Calculated properties

zinc-blende Si$_{0.5}$Ge$_{0.5}$ (F$\bar{4}$3m, no. 216), B–F complex ($\mathrm{B_{Ge}}$–$\mathrm{F_{i}}$), an ordered alloy, charge -1, spin 1/2, about Cs symmetry, nucleus: B with 4 Si at 2.02 to 2.09 Å, part of the defect, 4.92 Å from the atom with the most spin by PBEsol on HSE06 geometries (remark: this charge is never the stable one; probably depends on the cell's size) -> isotropic ¹¹B hyperfine coupling a -0.12 MHz, axial ¹¹B hyperfine coupling b (A∥ = a + 2b) 0.19 MHz, quadrupole coupling eQVzz/h of ¹¹B -0.36 MHz, net spin on the atom (in its Voronoi cell) 0.002 electrons
bixbyite In$_2$O$_3$, Mg–Si complex (MgIn–SiIn), charge +1, spin 1/2, on the In site with 6 O at a mean 2.18 Å and the In site with 6 O at a mean 2.19 Å, about C1 symmetry, nucleus: O with 1 Si at 1.68 Å and 1 In at 2.34 Å, 2.62 Å from the atom with the most spin by HSE06 (remark: a lower, rearranged state exists) -> principal ¹⁷O hyperfine value (smallest in size) 4.82 MHz, principal ¹⁷O hyperfine value (middle in size) 5.08 MHz, principal ¹⁷O hyperfine value (largest in size) -28.8 MHz, core-polarization part of the isotropic ¹⁷O hyperfine coupling 9.38 MHz
beta-Ga$_2$O$_3$ (C2/m, no. 12), N–H complex ($\mathrm{N_{O}}$–$\mathrm{H_{i}}$), 3-fold Ga-coordinated O site, mean distance 1.91 Å, total magnetic moment 1 μB for q = +3 and 0 μB for q = +2, metastable configuration for q = +2 by HSE06 (remark: the pair isn't bound at some charges; the host also self-traps holes; such barriers missed their lab check, and real ones can be far lower) -> classical capture barrier from the configuration-coordinate curves (hole capture at charge +2) 0.00 eV, Marcus capture barrier (hole capture at charge +2) 0.01 eV
wurtzite AlN with Ca on 25% of the cation sites and Ge on 25% of the cation sites, stress-free, one quasi-random Al24Ca12Ge12N48 cell, uniform polarization reversal through the layered hexagonal structure by PBEsol (remark: the same calculation in r2SCAN+rVV10 missed its lab check; real films switch at far lower fields) -> intrinsic coercive field from the path's steepest slope (forward) 30.6 MV/cm, intrinsic coercive field from the path's steepest slope (backward) 28.1 MV/cm
OH-terminated m-ZrO$_2$($\bar{1}$11) (4.5 bridging OH nm⁻²), Mo atom (bonded to O and 4 Cl, and to 2 O of the surface) of intact adsorbed MoOCl4, surface coverage 0.75 nm⁻² by r²SCAN on r²SCAN+rVV10 geometries (remark: a bond of the surface opens) -> Bader charge of Mo (ground state) 2.49 e
amorphous phase of In-Ga-Zn-O with 3:2:1 cation stoichiometry, O atom (neighbours Zn at 2.02 Å (which has 4 O), Zn at 2.08 Å (4 O), In at 2.13 Å (5 O), In at 2.44 Å (6 O), In at 2.45 Å (5 O); 2.45 Å from the defect) at interstitial H (charge -1; as H on metal; nearest metals In at 1.9 Å, In at 1.9 Å, Zn at 2.3 Å, In at 2.7 Å and Ga at 3.3 Å) by r2SCAN (remark: not checked against measurements; a learned potential made the glass; usually not the lowest form at this charge; without the cell's charged background, about 0.2 eV higher per unit of positive charge; with the core hole its sign may differ) -> initial-state O 1s binding-energy shift (relative to its element's mean in the defect-free film) -0.30 eV, initial-state O 1s binding-energy shift (relative to the same atom without the defect) -0.20 eV
gas-phase ion-pair formation e⁻ + SiCl3(NEtMe) → SiCl3⁻ + NEtMe⁺ (rearranged) + e⁻ by CCSD(T)//ωB97X-D3(BJ) (remark: not checked against measurements) -> thermochemical threshold energy at 0 K 6.55 eV
I/Ru(10$\bar{1}$0) with 2.2 I atoms nm⁻² adsorbed on the originally clean surface, removal of one surface atom as Ru(g), simulation cell with a 0.92 nm² cross-section parallel to the surface by r²SCAN+rVV10 (remark: not checked against measurements; an upper bound; its electronic state is in doubt; r2SCAN+rVV10's magnetism here may be an artefact) -> removal energy (at the easiest site found, with any ligands taken from the surface) 7.83 eV
isolated Ag adatom on an h-BN monolayer by r²SCAN+rVV10 (remark: this method missed its lab check on barriers; the search for paths was incomplete) -> hopping diffusion barrier in the easiest direction 0.005 eV
Rh (Fm-3m), free-standing 1.21 nm thick (110) film, 9 atomic layers, with 9.8 N atoms/nm² adsorbed in an ordered layer on the top face by r2SCAN (remark: magnetic here, unlike the bulk, perhaps spuriously; functionals differ widely on its moments) -> largest atomic magnetic moment 0.79 μB, lowest atomic magnetic moment (negative if opposed to the largest) -0.26 μB, net sum of the atomic magnetic moments (per 10-atom cell) 0.65 μB
gaseous Cu(SiCl3)(acac), acac: acetylacetonate by ωB97M-V//ωB97X-D3(BJ) -> ground-state spin multiplicity 2
amorphous In-Ga oxide (In:Ga = 2:1), O atom (neighbours Ga at 1.91 Å (which has 6 O), In at 2.06 Å (5 O), In at 2.12 Å (6 O)), defect-free, quenched sample 5, 1 eV broadening, energy scale calibrated to ZnO's measured peak by LAK with a full core hole on r²SCAN geometries (remark: not checked against measurements; a learned potential made the glass) -> peak cross-section of the O K-edge absorption (1st of 4 peaks) 0.83 Mb, peak cross-section of the O K-edge absorption (2nd of 4 peaks) 0.72 Mb, peak cross-section of the O K-edge absorption (3rd of 4 peaks) 0.73 Mb, peak cross-section of the O K-edge absorption (4th of 4 peaks) 0.36 Mb
amorphous In-Zn oxide (In:Zn = 1:1), Zn atom (bonded to 4 O; 3.52 Å from the defect) at an O vacancy (charge 0; the missing O was bonded to 1 In and 2 Zn; nearest metals Zn at 1.4 Å, Zn at 1.7 Å, In at 1.9 Å, Zn at 3.4 Å and Zn at 3.5 Å) by LAK on r²SCAN geometries (remark: such values missed their lab check; a learned potential made the glass) -> quadrupole coupling C_Q of ⁶⁷Zn 24.5 MHz
(101) surface of α-cristobalite SiO$_2$ with 4.9 Q³ silanols/nm², band of the rock of CH3 bonded to N (the 3rd highest in wavenumber of 3 such; 4 modes per cell) at the reacting site after the step O-H* + HfCp(NMe2)3 → O-Hf(C5H5)(NMe2)2* + HNMe2, cell covering 1.6 square nanometres by PBEsol (remark: not checked against measurements; the product may have lower forms; rough, from few k-points) -> infrared intensity (per cell, summed over both in-plane directions) 15 km/mol
In at the Cu(111)/N-terminated wurtzite AlN(000$\bar{1}$) coincidence interface, interfacial solute density of one atom per 0.72 nm², 13:9 surface cells in coincidence at 13.9°, AlN side strained by -2.2% and -2.2% by RPBE (remark: not checked against measurements; an idealized interface, with no sites tried inside the AlN; the cell's two interfaces act on each other across the thin layer) -> segregation energy from a substitutional site in bulk Cu (negative if bound) (most stable site) -0.92 eV
the reaction AlCl3* → AlCl2* + Cl* on Mo(110) by r²SCAN+rVV10//rev-vdW-DF2 (remark: the same calculation in rev-vdW-DF2 missed its lab check; it probably has a faster way to split; no saddle, as the path falls straight to the products; further bonds break past the saddle) -> energy of the proposed path's top above the adsorbed reactant 0.25 eV, energy of the proposed path's top relative to the gas-phase reactant -2.48 eV
amorphous phase of In-Ga-Zn-O with 1:3:6 cation stoichiometry, O atom (bonded to 4 Zn at 1.93 to 2.20 Å), defect-free, melt-quenched sample 6 by HSE06 on r²SCAN geometries (remark: such values missed their lab check; a learned potential made the glass; the sign means little, as η is near 1) -> quadrupole coupling C_Q of ¹⁷O -1.31 MHz
3C-SiC, S interstitial ($\mathrm{S_{i}}$), in the most stable geometry along its diffusion pathway by HSE06 (remark: not checked against measurements) -> lowest principal value of the elastic dipole (positive if it expands the crystal) (charge +2, Fermi level at the valence band top) 19.7 eV, middle principal value of the elastic dipole (positive if it expands the crystal) (charge +2, Fermi level at the valence band top) 23.4 eV, highest principal value of the elastic dipole (positive if it expands the crystal) (charge +2, Fermi level at the valence band top) 44.8 eV
the reaction CHCO* → CHC* + O* on Ir(100) by harmonic transition-state theory on optB88-vdW//rev-vdW-DF2 (remark: the same calculation in rev-vdW-DF2 missed its lab check on barriers) -> log10 of the forward rate constant in s⁻¹ (200 °C) -3.6, log10 of the forward rate constant in s⁻¹ (300 °C) -0.8, log10 of the forward rate constant in s⁻¹ (400 °C) 1.2, log10 of the backward rate constant in s⁻¹ (300 °C, per site at unit coverages) -0.5
Ge- and Ti-codoped o-ZrO$_2$ (Pca2₁), Ge at 6.25% and Ti at 6.25% of the cation sublattice, zero stress, one Zr$_{28}$Ge$_2$Ti$_2$O$_{64}$ special quasirandom structure (SQS) by r²SCAN+rVV10 (remark: the polar phase is strongly distorted; linear only in small fields) -> mean static permittivity (at fixed strain) 33.8, static permittivity along the long axis a (at fixed strain) 20.6, static permittivity along b (at fixed strain) 35.2, static permittivity along the polar axis c (at fixed strain) 45.7
AlAs, As vacancy defect (VAs), μ$_{tot}$(q = +2) = 1 μB, μ$_{tot}$(q = +1) = 0 μB by HSE06 (remark: one charge is never the lowest (negative U); from an extrapolated curve; such barriers missed their lab check, and real ones can be far lower) -> Marcus capture barrier (hole capture at charge +1) 0.09 eV
the aqueous oxidation of the Si-B bond of SiH2(OH)-BH3⁻ (a cluster model of boron-doped silicon) by ClO⁻, 3 further explicit waters, etchant at 1 mol/L, one-step oxidation by ωB97M-V/SMD//B3LYP-D4 (remark: this method missed its lab check; continuum solvation is poor at so high a charge) -> Gibbs energy of the reactant complex relative to the separated reactants (25 °C) 31.1 kJ/mol, Gibbs energy of the transition state relative to the separated reactants (Si-O forms, B-O forms, Si-B breaks and O-Cl breaks, 25 °C) 82.5 kJ/mol, Gibbs energy of the product complex relative to the separated reactants (25 °C) -443.9 kJ/mol
adsorbate-free monoclinic HfO$_2$($\bar{1}$11), band of the symmetric Hf-F stretch of F bonded to two Hf (mixed with the Hf-F stretch of F bonded to Hf and Mo; one mode per cell) at the reacting site after the step MoF6 → MoF5* + F*, cell covering 1.3 square nanometres by rev-vdW-DF2 (remark: not checked against measurements; other bonds also changed, which the equation doesn't show; the product may have lower forms; less sure, as it couples to atoms that were held) -> infrared intensity (per cell, field normal to the surface) 6.0 km/mol
clean (100) facet of MgO, ordered monolayer of the phosphonic acid C10H6F17O3P (R-PO(OH)2 → RPO3H* + H*, R = 1H,1H,2H,2H-perfluorodecyl, H* on a surface anion), grafting density 3.79 molecules/nm², 2 per simulation cell by BEEF-vdW on rev-vdW-DF2 geometries (remark: this kind of calculation missed its lab check; such changes were mostly too negative; protons moved, so the layer isn't quite the equation's product; the molecules pull a cation off the surface, and may etch it) -> change in work function on coating (the step in the vacuum level, with no band bending) 1.69 eV
LaSi2 (I41/amd), randomly placed La atoms on Si sites, 6.2 per 100 lattice sites, or 9% of the Si sites, atoms at rest, averaged over directions by PBEsol + Kubo-Greenwood (remark: from only two cells; the lattice partly rebuilt itself on relaxing; a cell changed shape, which a film might not allow) -> residual resistivity 104 μΩ cm, residual resistivity per defect concentration 17 μΩ cm per % of sites
β-Si3N4(10-10) with 4.5 NH2 and 4.5 NH per nm², etch step (*N)2Si(OH)2 + H2O(g) → (*N)Si(OH)3 + *NH (H2O breaking the Si-N back bond, with a neighbouring group of the surface as the proton's relay; once the site has reacted with 1 H2O), 1.32 nm² cell by transition-state theory on HSE06-D3(BJ)//r²SCAN+rVV10 (remark: r2SCAN+rVV10 missed its lab check on barriers) -> log10 of the rate of crossing the barrier in s⁻¹ (from the gas at 1 Torr, per free site, 25 °C) -19.3, log10 of the rate of crossing the barrier in s⁻¹ (from the gas at 1 Torr, per free site, 250 °C) -10.1, log10 of the rate of crossing the barrier in s⁻¹ (from the gas at 1 Torr, per free site, 600 °C) -5.0, log10 of the rate constant of crossing the barrier in s⁻¹ (from the adsorbed state, 25 °C) -18.8, log10 of the rate constant of crossing the barrier in s⁻¹ (from the adsorbed state, 250 °C) -5.4, log10 of the rate constant of crossing the barrier in s⁻¹ (from the adsorbed state, 600 °C) 1.6
WSi$_2$ (I4/mmm, no. 139), Si_W-V_W pair by RPBE + transition-state theory with r²SCAN vibrations (remark: the same calculation in r2SCAN missed its lab check on diffusion in compounds; a lower path may exist) -> log10 of the defect's own diffusion coefficient in cm²/s at 300 °C (along c) -55.0
2×1-reconstructed (100) face of silicon with one hydrogen atom chemisorbed on every dimer atom, band of the C-C stretch of CH bonded to two C (mixed with the bend of CH bonded to two C; the 2nd highest in wavenumber of 4 such; one mode per cell) at the reacting site after the step Si-H* + SiPh(OMe)3 → Si-SiPh(OMe)2* + MeOH, cell covering 1.2 square nanometres by rev-vdW-DF2 (remark: not checked against measurements; the product may have lower forms) -> infrared intensity (per cell, field normal to the surface) 0.0 km/mol
amorphous phase of In-Ga-Zn-O with 4:1:1 cation stoichiometry, 12 non-hydroxyl O atoms (those within 4 Å of the defect) at interstitial H (charge +1; as a hydroxyl; nearest metals Ga at 2.3 Å, Ga at 2.6 Å, In at 2.7 Å, Zn at 3.2 Å and In at 3.2 Å) by r2SCAN (remark: not checked against measurements; a learned potential made the glass; without the cell's charged background, about 0.2 eV higher per unit of positive charge) -> mean initial-state O 1s binding-energy shift (relative to the same atoms without the defect) 0.07 eV
gas-phase reaction CH3CH2NCH2 → C2H4 + CH2NH by r²SCAN+rVV10//PBE0-D3(BJ) (remark: not checked against measurements) -> reaction enthalpy at 298 K 102.6 kJ/mol
F-43m BP containing 6.7×10²⁰ cm⁻³ of Ge_P defects (1.56% of P sites), neutral dopants in a periodic supercell, undoped r2SCAN lattice parameters, without SOC by HSE06 on r²SCAN geometries (remark: not checked against measurements) -> band velocity relative to the undoped band's (corrected for the array's band folding, at the Fermi surface) 0.94, spectral weight kept by the unfolded band (at the Fermi surface) 82 %, share of the band on Ge (at the Fermi surface) 5.9 %, share of the band on the replaced atom before doping (at the Fermi surface) 0.9 %
amorphous phase of In-Ga-Zn-O with 1:4:1 cation stoichiometry, O atom (bonded to 3 Ga; 3.83 Å from the defect) at interstitial H (charge -1; as a hydroxyl; nearest metals Zn at 2.4 Å, Ga at 2.5 Å, In at 2.6 Å, Zn at 2.7 Å and Zn at 2.7 Å) by r2SCAN (remark: such values missed their lab check; a learned potential made the glass; it may ionize in a larger cell; metals trap two of the electrons, and in HSE06 such forms are almost never as stable as charge +1) -> quadrupole coupling C_Q of ¹⁷O 3.79 MHz, field-gradient asymmetry η 0.37